Simulation summary

PbHf₃O₈ (I4̄2m, no. 121) by r²SCAN => formation energy per atom -3.0 eV per atom
IrFeSrSe₆ (P312, no. 149) by HSE => calculated energy band gap 0.0 eV
GaCl₂Br (C2/m, no. 12), P = 4.5 GPa by rVV10 (remark: without LO-TO splitting) => highest phonon wavenumber at q = 0 (without LO–TO splitting) 425 1/cm
Al₂In₂N₃As (Pm, no. 6) by r²SCAN => density of electronic states g(E) within roughly 0.2 eV on either side of the Fermi level 0.111 states/eV per atom
RuNbGe (P6̄m2, no. 187) by GGA-PBEsol => average volume per atom 15 Å^3/atom
Hg₃S₂Se (C2, no. 5) by r2SCAN+D3(BJ) => average volume per atom 25 Å^3/atom
MoNbSiGe (Pmm2, no. 25) by HSE => formation energy per atom -0.3 eV per atom
γ-InSe (R3m), +1.2% biaxial strain in the (0001) plane by r2SCAN+D3(BJ) => calculated minimum vertical band gap 0.585 eV [observed: unstrained InSe (rhombohedral, R3m): smallest direct gap = 1.35 eV]
InGa3Al3P7 (R3m) by DFT-LDA (remark: doubtful: it includes the strain energy of another functional's geometry) => formation energy per atom -0.5 eV per atom
ordered In₂Se₂.₅S₀.₅ (Cm, no. 8) by RS-DDH => calculated energy band gap 1.3 eV
Ba₂CN₂BrI (Cm, no. 8) by PBE0 => calculated minimum vertical band gap 5.865 eV
Ni₄PdLa (Cmmm, no. 65) by r²SCAN => formation energy per atom -0.3 eV per atom
NbZrSb (I4/mmm, no. 139), (100) in-plane biaxial strain of +2% by r²SCAN => average volume per atom 21 Å^3/atom
ordered Mg₀.₇₅Zn₀.₂₅O (P3m1, no. 156), under uniaxial strain of +2% in the [0001] direction by BLYP => calculated energy band gap 2.2 eV
AuInTe4 (C2/m), -3% biaxial strain in the (001) plane by GGA-PBEsol (remark: doubtful) => average volume per atom 27 Å^3/atom
ordered Sn₀.₅Ge₀.₂₅Si₀.₂₅ (Pmm2, no. 25) by r²SCAN => unit-cell parameter a 4.242 Å, b lattice parameter 4.298 Å, lattice parameter c 6.116 Å, crystal density 5.035 g/cc, mean nearest-neighbour distance 2.559 Å, minimum first-shell coordination distance d_min of Sn 2.609 Å
Ga₂K₂GeO₆ (C2/m, no. 12), P = 9 GPa by PET-OMat-S (machine-learned potential) => average volume per atom 12 Å^3/atom
Ga₂Ag₃Ca (Cmmm, no. 65) by HSE => density of electronic states g(E) within roughly 0.2 eV on either side of the Fermi level 0.269 states/eV per atom
ordered In₀.₅Al₀.₅P₀.₇₅Sb₀.₂₅ (R3m, no. 160), (112̄0) in-plane biaxial strain of +2% by PET-OMat-S (machine-learned potential) (remark: without LO-TO splitting) => highest phonon wavenumber at q = 0 (without LO–TO splitting) 403 1/cm
ZrNiCuAl (P-6m2) by r²SCAN => e-ph resistivity at room temperature (I ∥ ab) 37.64 micro-ohm cm, phonon-limited electrical resistivity ρc at room temperature 146.4 micro-ohm cm, EPC constant λ 0.532, electronic MFP λe (T = 300 K) 3.942 nm
K₃Cs₃TeS₂Se₃ (R3, no. 146) by HSE => average volume per atom 41 Å^3/atom
Zn₃Ba₃AsP₂H₃ (R3, no. 146) by r²SCAN => formation energy per atom -0.9 eV per atom
SnSe₂ (Fd3̄m, no. 227) by HSE06+D3(BJ) => calculated energy band gap 0.9 eV [observed: SnSe2 (P-3m1): band gap = 1.0 eV]
Li3Ga (Fm-3m), -3.6% biaxial strain in the (110) plane, other dimensions held by DFT-LDA => lowest optical-branch frequency at the BZ center (negative for an imaginary mode) 239.5 1/cm
InPd₆Zr (P4/mmm, no. 123) by GGA-PBEsol => formation energy per atom -0.7 eV per atom
InKRb₂Br₄ (P2/m, no. 10), under uniaxial strain of -1% in the [001] direction by GGA-PBEsol => calculated energy band gap 2.9 eV
CaGa2Se4 (I422) by HSE06+BSE => index of refraction n at a wavelength of 589 nm accounting for electron-hole attraction 2.815
TiMgF₆ (R3̄, no. 148) by PET-MAD-S 1.6 (machine-learned potential) => average volume per atom 14 Å^3/atom
IrV₅ (Cmmm, no. 65) by optB86b-vdW => average volume per atom 13 Å^3/atom
ScGe2SbSe2S3 (Cm) by DFT-LDA => electron effective mass 0.32 m₀
ordered Ga₀.₂Al₀.₈P₀.₈As₀.₂ (R3m, no. 160) by r²SCAN => crystal density 2.984 g/cc, mean nearest-neighbour distance 2.376 Å, unit-cell parameter a 3.898 Å, lattice parameter c 47.75 Å, mean distance between the arsenic site and the 4 closest atoms 2.425 Å
La3ScS6 (P3m1) by GGA-PBEsol => εs 22